Calculated properties

[HSE06 hybrid DFT] HfV6Sn6(10-11) slab (P6/mmm), 4.1 Å thick film: E_vac − EF = 4.5 eV
[r2SCAN meta-GGA] CaYPt4Sn2(11-20) slab (P-6m2), 11.3 Å thick film: density of states within about 0.2 eV of the Fermi energy = 0.485 states/eV per atom
[r2SCAN meta-GGA] NiPd2Zn3 (P4/mmm): lattice parameter a = 2.855 angstrom, cell length c = 9.673 angstrom, crystallographic density Dx = 9.847 g/cc, average nearest-neighbor distance = 2.561 angstrom, mean bond length at the Pd site for 13-fold coordination = 2.742 angstrom
[PET-OMat-S (machine-learned potential)] BaTeSe2 (C2/c): volume = 34 Å^3/atom